Calculated properties

| Compound | Symmetry | Case | Theory | Remark | Result |
|---|---|---|---|---|---|
| Mg4SnGeSi2N8 | P1 | - | HSE06+D3(BJ) | - | theoretical bandgap 4.06 eV |
| TiNbRuAl | F-43m | - | PBE | - | average DOS within approximately ±0.2 eV of the Fermi level 1.364 states/eV per atom; avg. Fermi velocity v_F 2.393 10⁵ m/s |
| PtCo2NiSi8 | C2/m | - | GFN1-xTB (tight binding) | without LO-TO splitting | highest phonon wavenumber at q = 0 (without LO–TO splitting) 377 1/cm |
| Li2CdPb | Fm-3m | - | revPBE | without LO-TO splitting | highest phonon wavenumber at q = 0 (without LO–TO splitting) 260 1/cm |
| ordered In0.2Sc0.8N | R3m | - | PBE | - | directionally averaged hole effective mass (harmonic mean) 0.640 m₀ |
| Hg2Zn3S3Se2 | R3m | - | PBE | - | theoretical bandgap 0.00 eV |
| ordered InP0.25As0.75 | R3m | - | PET-OMAD-S (machine-learned potential) | without LO-TO splitting | highest phonon wavenumber at q = 0 (without LO–TO splitting) 309 1/cm |
| Hf5ZrCN5 | Cm | uniaxial strain ∥ [001]: -0.8% | PET-OMat-S (machine-learned potential) | - | strain energy 0.807 meV per atom; uniaxial stress σ (positive in tension) -2.725 GPa |